{"compound": "TiRhGe", "space_group": "P6_3/mmc", "method": "PBEsol", "density of states within about 0.2 eV of the Fermi level [states/eV per atom]": 0.627, "shear modulus (Hill average) [GPa]": 62.51, "Young's modulus (Hill average) [GPa]": 169.1, "elastic constant C11 [GPa]": 338.8, "elastic constant C12 [GPa]": 180.0, "elastic constant C13 [GPa]": 109.4}